First-principles data

- SnV2(PO4)3 (C2, no. 5): r2SCAN+U P 3p orbital occupancy per atom 1.0, barycentre of the filled part of the P 3p band referenced to the valence band edge Ev -6.69 eV, O 2p orbital occupancy per atom 5.0, barycentre of the filled part of the O 2p band referenced to the valence band edge Ev -4.51 eV
- ordered Cs0.5K0.5B4O6F (P321, no. 150): DFT-r2SCAN O 2p orbital occupancy per atom 4.9, barycentre of the filled part of the O 2p band referenced to the valence band edge Ev -2.68 eV, F 2p orbital occupancy per atom 5.6, barycentre of the filled part of the F 2p band referenced to the valence band edge Ev -2.55 eV
- La5Ag2Au (I4/mcm, no. 140): DFT-r2SCAN Au 5d orbital occupancy per atom 9.5, EF-referenced center of mass of the occupied Au 5d partial DOS -4.82 eV
- Ba3Pd2Ga3 (Cmcm): DFT-r2SCAN Ga 4p orbital occupancy per atom 2.5, EF-referenced center of mass of the occupied Ga 4p partial DOS -1.83 eV
- ScRhSb (F-43m, no. 216): DFT-r2SCAN Sc 3d orbital occupancy per atom 1.7, EF-referenced center of mass of the occupied Sc 3d partial DOS -1.87 eV, Rh 4d orbital occupancy per atom 8.5, EF-referenced center of mass of the occupied Rh 4d partial DOS -2.33 eV, Sb 5s orbital occupancy per atom 1.6, EF-referenced center of mass of the occupied Sb 5s partial DOS -9.68 eV
- Cs4PbO4 (P2_1/c, no. 14): r2SCAN+rVV10 Cs 5p orbital occupancy per atom 5.9, barycentre of the filled part of the Cs 5p band referenced to the valence band edge Ev -7.45 eV, Pb 6s orbital occupancy per atom 1.2, barycentre of the filled part of the Pb 6s band referenced to the valence band edge Ev -7.12 eV, Pb 6p orbital occupancy per atom 1.1, barycentre of the filled part of the Pb 6p band referenced to the valence band edge Ev -1.84 eV
- C8H2ClIN2S2Se2 (Pc, no. 7): r2SCAN+rVV10 C 2p orbital occupancy per atom 2.3, barycentre of the filled part of the C 2p band referenced to the valence band edge Ev -6.10 eV, H 1s orbital occupancy per atom 0.6, barycentre of the filled part of the H 1s band referenced to the valence band edge Ev -7.32 eV, N 2p orbital occupancy per atom 3.2, barycentre of the filled part of the N 2p band referenced to the valence band edge Ev -5.00 eV
- TaMo3BeB3 (Amm2): DFT-r2SCAN Ta 5d orbital occupancy per atom 3.9, EF-referenced center of mass of the occupied Ta 5d partial DOS -3.78 eV, Mo 4d orbital occupancy per atom 5.1, EF-referenced center of mass of the occupied Mo 4d partial DOS -3.34 eV, B 2p orbital occupancy per atom 2.5, EF-referenced center of mass of the occupied B 2p partial DOS -4.82 eV
- CsK2CdH5 (I4/mcm): DFT-r2SCAN H 1s orbital occupancy per atom 1.6, barycentre of the filled part of the H 1s band referenced to the valence band edge Ev -1.66 eV
- TlSb3S5 (P2_1/c, no. 14): r2SCAN+rVV10 S 3p orbital occupancy per atom 4.6, barycentre of the filled part of the S 3p band referenced to the valence band edge Ev -2.39 eV
- Sc2PdPt3Si4 (P-4m2, no. 115): DFT-r2SCAN Sc 3d orbital occupancy per atom 1.8, EF-referenced center of mass of the occupied Sc 3d partial DOS -2.14 eV, Pd 4d orbital occupancy per atom 9.2, EF-referenced center of mass of the occupied Pd 4d partial DOS -4.26 eV, Pt 5d orbital occupancy per atom 8.9, EF-referenced center of mass of the occupied Pt 5d partial DOS -4.86 eV
- LaBN (Cmcm, no. 63): DFT-r2SCAN La 5d orbital occupancy per atom 1.6, EF-referenced center of mass of the occupied La 5d partial DOS -2.99 eV, La 4f orbital occupancy per atom 0.2, EF-referenced center of mass of the occupied La 4f partial DOS -2.20 eV, B 2p orbital occupancy per atom 1.9, EF-referenced center of mass of the occupied B 2p partial DOS -3.64 eV